Computed values

Compound; Space group; Method; Volume [Å³/atom]
ordered Cd0.25Zn0.75S; No. 156; PET-OMat-S+D3(BJ) (machine-learned potential); 21